Computed values

Calculations on MgPd$_2$Al (No. 225) with DFT-PBEsol yield a bulk modulus B$_0$ of 139 GPa.
Calculations on NiCu$_2$Al (No. 123) with EAM (force field) yield a bulk modulus B$_0$ of 76 GPa.
Calculations on Mg$_3$Hg$_3$Se$_5$Te (No. 156) with DFT-PBEsol yield a bulk modulus B$_0$ of 47 GPa.
Calculations on W$_4$Se$_3$STe$_4$ (No. 8) with HSE06+D3(BJ) yield a bulk modulus B$_0$ of 63 GPa.
Calculations on Ca$_2$Mn$_2$Ge$_2$C (No. 12) with PET-OMat-S (machine-learned potential) yield a bulk modulus B$_0$ of 65 GPa.
With MACE-MPA-0 (machine-learned potential), we obtain for InGa2BAs4 (Pm) a bulk modulus B$_0$ of 66 GPa.
Calculations on LiBiF6 (P312) with DFT-PBEsol yield a bulk modulus B$_0$ of 23 GPa.
Calculations on Zr$_2$Ta$_5$NbO$_{12}$ (No. 1) with SevenNet-0 (machine-learned potential) yield a bulk modulus B$_0$ of 113 GPa.
Calculations on Hg$_3$BeSe$_2$Te$_2$ (No. 25) with DFT-PBEsol yield a bulk modulus B$_0$ of 49 GPa.
Calculations on Mg4STe2Se (Pm) with DFT-PBEsol yield a bulk modulus B$_0$ of 42 GPa.
Calculations on Mg$_2$Cd$_3$S$_3$Se$_2$ (No. 160) with PET-MAD-S 1.6+D3(BJ) (machine-learned potential) yield a bulk modulus B$_0$ of 56 GPa.
With vdW-DF2, we obtain for Mg$_3$PBr$_3$ (No. 6) a bulk modulus B$_0$ of 20 GPa.
Calculations on Hf$_4$Nb$_4$Ni$_3$Pd (No. 107) with SevenNet-0 (machine-learned potential) yield a bulk modulus B$_0$ of 138 GPa.
Calculations on NaLaVO4 (P4/nmm) with PET-OMat-S (machine-learned potential) (remark: not the ground state) yield a bulk modulus B$_0$ of 108 GPa.
Calculations on HfTiN$_2$Br$_2$ (No. 10) with rVV10 yield a bulk modulus B$_0$ of 56 GPa.
With DFT-PBEsol, we obtain for ordered NbAs$_{0.5}$P$_{0.5}$ (No. 7) a bulk modulus B$_0$ of 189 GPa.
Calculations on Ta$_4$Rh$_3$Au (No. 139) with DFT-HSE06 yield a bulk modulus B$_0$ of 251 GPa.
With MACE-MPA-0 (machine-learned potential), we obtain for SnSi$_3$CGe$_3$ (No. 160) a bulk modulus B$_0$ of 79 GPa.
Calculations on RuIrCuAl3 (P2/m) with DFT-PBEsol yield a bulk modulus B$_0$ of 149 GPa.
With PET-OMat-S (machine-learned potential), we obtain for Mg$_3$Ti$_2$Ru (No. 123) a bulk modulus B$_0$ of 65 GPa.
Calculations on Ga$_3$AlN$_3$Sb (No. 38) with DFT-HSE06 yield a bulk modulus B$_0$ of 102 GPa.
With DFT-PBEsol, we obtain for TaMo$_3$C$_2$N$_2$ (No. 156) a bulk modulus B$_0$ of 360 GPa.
With PET-OMat-S (machine-learned potential), we obtain for HfPt$_6$Ga (No. 123) a bulk modulus B$_0$ of 207 GPa.
Calculations on YTiPdCu (No. 216) with SevenNet-0 (machine-learned potential) (remark: doubtful: the cell is unstable against strain in DFT) yield a bulk modulus B$_0$ of 94 GPa.
With DFT-PBEsol, we obtain for PbHgSeTe (Cm) a bulk modulus B$_0$ of 38 GPa.
With DFT-PBEsol, we obtain for Ta$_3$W$_2$V (No. 123) a bulk modulus B$_0$ of 238 GPa.
Calculations on Ni$_2$Ag$_3$ (No. 166) with EAM (force field) yield a bulk modulus B$_0$ of 120 GPa.
Calculations on Ba$_2$SH$_2$ (No. 164) with DFT (LDA) yield a bulk modulus B$_0$ of 40 GPa.
Calculations on Co$_2$SnPb$_3$ (No. 42) with DFT (LDA) yield a bulk modulus B$_0$ of 101 GPa.
With MACE-MPA-0+D3(BJ) (machine-learned potential), we obtain for Cu$_2$GeO$_3$ (No. 9) a bulk modulus B$_0$ of 70 GPa.
With PET-MAD-S 1.6 (machine-learned potential), we obtain for B$_5$P$_3$AsSb (No. 160) a bulk modulus B$_0$ of 149 GPa.
Calculations on InPS$_2$Se$_2$ (No. 1) with PET-OMAD-S (machine-learned potential) yield a bulk modulus B$_0$ of 19 GPa.